Computed values

Task: estimate the PBEsol result for SnHfFeLiO$_6$ in R3, no. 146 (remark: not the ground state).
Answer: volume 11 Å³/atom

Task: estimate the rSCAN result for GaAlSTeSe in P1.
Answer: volume 27 Å³/atom

Q: What does r²SCAN+rVV10 give for Ge$_2$BiSe$_3$ in C2/m, no. 12?
A: The volume is 28 Å³/atom.

Task: estimate the rev-vdW-DF2 result for Pt$_3$NbS$_4$Se$_4$ in P-6m2, no. 187.
Answer: volume 20 Å³/atom

Q: What does PBEsol give for Ag$_2$Au$_8$NbTa in P4/mmm, no. 123?
A: The volume is 17 Å³/atom.

Task: estimate the MACE-MPA-0 (machine-learned potential) result for La$_2$SeH$_4$ in R-3m, no. 166.
Answer: volume 16 Å³/atom

Task: estimate the MACE-MPA-0 (machine-learned potential) result for BeAs$_2$ in C2/c, no. 15 ((001)-plane biaxial strain: +0.8%).
Answer: volume 20 Å³/atom

Task: estimate the Stillinger-Weber (force field) result for Cd3Hg2SeTe4 in R3m.
Answer: volume 33 Å³/atom